Computed values

Crystal; Symmetry; Case; Functional; Remark; Highest-frequency Γ mode without LO–TO splitting [cm⁻¹]
scandium oxide ScO₂; P1̄, No. 2; +1% strain applied along the [001] axis; MACE-MPA-0 (machine-learned potential); without LO-TO splitting; 1006